Simulation summary

Task: estimate the DFT-HSE06 result for In₂SiS₄ (C2/m, No. 12).
Answer: calculated band gap E_g 0.45 eV

Q: What does DFT-r2SCAN give for Ba₃YMg₄ (P4/mmm, No. 123) (remark: the magnetic order is undecided)?
A: The site magnetic moment (max.) is 0.09 μ_B, the saturation magnetisation μ_0M_s is 0.01 T and the absolute DOS spin polarization at E_F is 7 %.

Task: estimate the DFT-r2SCAN result for NiBe₄Al (F-43m, No. 216).
Answer: density ρ 3.74 g/cm³, energy above the lowest-energy combination of other phases -46 meV/atom, atomisation energy per atom 4.21 eV per atom and electronic DOS g(E_F) 0.21 per eV per atom

Q: What does r2SCAN+rVV10 give for MgCdSn₂Sb₄ (I-4, No. 82)?
A: The ΔH_f is -0.12 eV per atom.